tungsten(V) oxide [Cm, No. 8] by r2SCAN+U -> net magnetization 0.00 Bohr magnetons per atom
Ag$_2$Ir$_2$O$_5$ [P2$_1$/c, No. 14] by r²SCAN -> net magnetization 0.00 Bohr magnetons per atom
Bi3GaSe6 [C2/m] by r2SCAN+rVV10 -> net magnetization 0.00 Bohr magnetons per atom
Li2FeO3 [P21/c] by r2SCAN+U -> net magnetization 0.00 Bohr magnetons per atom
GdIn3O6 [Pcca] by r²SCAN -> net magnetization 0.00 Bohr magnetons per atom
BiBeRuO5 [P-1] by r²SCAN -> net magnetization 0.00 Bohr magnetons per atom
Co2B [Fddd] by r²SCAN -> net magnetization 0.92 Bohr magnetons per atom; vs experiment: Co2B (Al2Cu type, I4/mcm): saturation moment per atom = 0.507 μB (bulk magnetic measurements)
Se$_2$SiTe$_2$ [R$\bar{3}$m, No. 166] by r2SCAN+rVV10 -> net magnetization 0.00 Bohr magnetons per atom
Ba$_3$Bi$_6$Cd$_2$Mg$_4$ [C2/m, No. 12] by r²SCAN -> net magnetization 0.00 Bohr magnetons per atom
CdO$_2$Zn [P$\bar{4}$m2, No. 115] by r²SCAN -> net magnetization 0.00 Bohr magnetons per atom
MgO$_6$Ti$_3$ [R3, No. 146] by r²SCAN -> net magnetization 0.20 Bohr magnetons per atom
B$_8$Co$_2$LiMo [Amm2, No. 38] by r²SCAN -> net magnetization 0.00 Bohr magnetons per atom
palladium monocarbide [P$\bar{3}$, No. 147] by r2SCAN+rVV10 (remark: the magnetic order is undecided) -> net magnetization 0.21 Bohr magnetons per atom
CrHfSn$_2$ [Pbam, No. 55] by r²SCAN -> net magnetization 0.00 Bohr magnetons per atom
C$_2$STi$_5$ [P6$_3$/mmc, No. 194] by r²SCAN -> net magnetization 0.00 Bohr magnetons per atom
Ba$_3$IrO$_5$ [P4bm, No. 100] by r²SCAN (remark: the magnetic order is undecided) -> net magnetization 0.00 Bohr magnetons per atom
CaFe2O4-type strontium samarium oxide by r2SCANh (remark: 4f moments left out) -> net magnetization 0.00 Bohr magnetons per atom
Sr2CoPd2Si [C2/m] by r²SCAN -> net magnetization 0.00 Bohr magnetons per atom
Au$_2$BaGe [I$\bar{4}$2d, No. 122] by r2SCAN+rVV10 -> net magnetization 0.00 Bohr magnetons per atom
FeMn$_2$NaO$_4$ [Pmn2$_1$, No. 31] by r2SCAN+U -> net magnetization 0.62 Bohr magnetons per atom
MgAgAs-type LuPtSb by r2SCAN+rVV10 -> net magnetization 0.00 Bohr magnetons per atom
BiGeO$_7$Ru [Cmc2$_1$, No. 36] by r2SCAN+rVV10 -> net magnetization 0.00 Bohr magnetons per atom
InO$_4$Pa [C2/c, No. 15] by r²SCAN -> net magnetization 0.00 Bohr magnetons per atom
copper(II) metasilicate [Pmma, No. 51] by r2SCAN+U -> net magnetization 0.00 Bohr magnetons per atom
AlFeGa [I4mm, No. 107] by r²SCAN -> net magnetization 0.00 Bohr magnetons per atom
Co$_3$In$_3$P$_4$ [P2$_1$/m, No. 11] by r2SCAN+rVV10 (remark: the magnetic order is undecided) -> net magnetization 0.04 Bohr magnetons per atom
RbSr2AsI2 [R-3m] by r²SCAN -> net magnetization 0.00 Bohr magnetons per atom
Ag$_3$Sb$_2$Y [P4/nmm, No. 129] by r2SCAN+rVV10 -> net magnetization 0.00 Bohr magnetons per atom
Sc2Rh5AlB2 [P4/mbm] by r²SCAN -> net magnetization 0.00 Bohr magnetons per atom
NaTaWN4 [No. 20] by r²SCAN -> net magnetization 0.00 Bohr magnetons per atom
AlN$_4$TaTi [I$\bar{4}$m2, No. 119] by r²SCAN -> net magnetization 0.00 Bohr magnetons per atom
AlBiGe [P1, No. 1] by r2SCAN+rVV10 -> net magnetization 0.00 Bohr magnetons per atom